* amorphous InGaZnO<sub>4</sub>, O atom (of a hydroxyl; neighbours Ga at 1.96 Å (which has 4 O), Zn at 2.16 Å (4 O), Ga at 2.17 Å (5 O); H at 0.984 Å; 0.98 Å from the defect) at interstitial H (charge -1; as a hydroxyl; nearest metals Zn at 2.3 Å, Ga at 2.3 Å, Ga at 2.5 Å, Ga at 2.6 Å and Zn at 2.9 Å): r2SCAN ΔSCF (remark: a learned potential made the glass; it may ionize in a larger cell; metals trap two of the electrons, and in HSE06 such forms are almost never as stable as charge +1; without the cell's charged background, about 0.2 eV higher per unit of positive charge) O 1s core-level binding energy shift relative to the O average in the defect-free film 1.03 eV